Relaxed structures from a DFT study of the reaction F* + H* → HF(g) (recombinative desorption) at two top atoms that face each other across a trough (Ge-F and Sn-H) on otherwise H-covered Ge(110)

They can include metastable forms and reference structures, such as a clean host or a free molecule. Learned potentials proposed many of the starting structures, and made any amorphous part.

A slab (FGe59H23Sn), relaxed in r2SCAN+rVV10 with the first 24 atoms held:
84
Lattice="12.0007 0 0 0 11.3144 0 0 0 25" pbc="T T F"
H 0 0.889 6
H 4 0.889 6
H 8.001 0.889 6
H 2 3.354 6
H 6 3.354 6
H 10.001 3.354 6
H 0 6.546 6
H 4 6.546 6
H 8.001 6.546 6
H 2 9.011 6
H 6 9.011 6
H 10.001 9.011 6
Ge 0 0 7.257
Ge 4 0 7.257
Ge 8.001 0 7.257
Ge 2 4.243 7.257
Ge 6 4.243 7.257
Ge 10.001 4.243 7.257
Ge 0 5.657 7.257
Ge 4 5.657 7.257
Ge 8.001 5.657 7.257
Ge 2 9.9 7.257
Ge 6 9.9 7.257
Ge 10.001 9.9 7.257
Ge 0.001 1.412 9.241
Ge 3.998 1.411 9.243
Ge 8.001 1.413 9.234
Ge 2 2.825 9.237
Ge 6.001 2.823 9.234
Ge 10 2.824 9.233
Ge 0.002 7.073 9.236
Ge 3.998 7.077 9.228
Ge 8 7.079 9.232
Ge 1.999 8.491 9.243
Ge 5.999 8.488 9.237
Ge 10.003 8.486 9.236
Ge -0.001 0 11.238
Ge 4 0 11.243
Ge 8.002 0.002 11.225
Ge 1.999 4.236 11.231
Ge 6.008 4.246 11.217
Ge 9.993 4.247 11.216
Ge 4.003 5.647 11.205
Ge 11.997 5.65 11.22
Ge 8 5.668 11.222
Ge 1.998 9.897 11.249
Ge 6.002 9.902 11.23
Ge 10 9.899 11.228
Ge 4.012 1.42 13.237
Ge 8.003 1.418 13.215
Ge 11.985 1.424 13.226
Ge 2 2.823 13.231
Ge 6.007 2.838 13.211
Ge 9.993 2.844 13.21
Ge 4.005 7.074 13.182
Ge 8.001 7.078 13.218
Ge 11.994 7.056 13.213
Ge 1.994 8.459 13.231
Ge 6.002 8.493 13.224
Ge 10.005 8.489 13.222
Ge 4.005 5.599 15.119
Ge 11.894 0.076 15.25
Ge 1.976 4.251 15.211
Ge 6.031 4.252 15.202
Ge 9.994 4.259 15.192
Ge 11.988 5.645 15.198
Ge 8.009 5.658 15.196
Ge 6.028 9.912 15.202
Ge 9.977 9.924 15.189
Ge 7.998 11.302 15.183
Ge 4.113 0.067 15.26
Sn 2 9.895 15.422
H 8.003 0.884 16.436
H 9.985 3.36 16.442
H 11.985 6.55 16.443
H 8.01 6.551 16.449
H 9.981 9.033 16.445
H 4.245 1.019 16.463
H 11.753 1.029 16.451
H 2 3.358 16.465
H 6.018 3.354 16.452
F 4.01 6.693 16.512
H 6.03 9.017 16.451
H 1.969 8.887 16.811
